crystal, case, functional, remark, result
surface reaction Si₂H₆* → SiH₃SiH₂* + H* over Ir(211) in the presence of 1.6 adsorbed acac groups per nm², "1.82 nm² cell, acac: acetylacetonate", r2SCAN+rVV10//rev-vdW-DF2, the same calculation in rev-vdW-DF2 missed its lab check on clean surfaces' barriers; it may split as it lands; the layer has a lower arrangement that the search missed; the search may have missed a lower arrangement of the layer; the saddle is mainly another motion than the bond's breaking; a reactant or product has no intact minimum, "ETS − EIS, with the adsorbed reactant as initial state 0.01 eV"
the reaction MoO2(acac)2* → MoO(acac)2* + O* on Mo(110) precovered with 4.6 NH per nm², "1.75 nm² cell, acac: acetylacetonate", RPBE//rev-vdW-DF2, "the barrier may be too high, as the path starts above the reactants' lowest state; the layer rearranges into a higher form than its reference, and a lower one may exist", "ETS − EIS, with the adsorbed reactant as initial state 0.53 eV; transition-state energy referenced to the vapour-phase reactant -1.40 eV"
the reaction HI* → H* + I* on Ru(0001) precovered with 1.9 (Cp) per nm², 1.59 nm² cell, RPBE//rev-vdW-DF2, -, "ETS − EIS, with the adsorbed reactant as initial state 0.17 eV; reverse reaction barrier with respect to separately adsorbed products 2.43 eV"
*SiHCl → *SiCl + *H over Rh(100), -, r2SCAN+rVV10//rev-vdW-DF2, the same calculation in rev-vdW-DF2 missed its lab check; the saddle is mainly another motion than the bond's breaking, "ETS − EIS, with the adsorbed reactant as initial state 0.37 eV"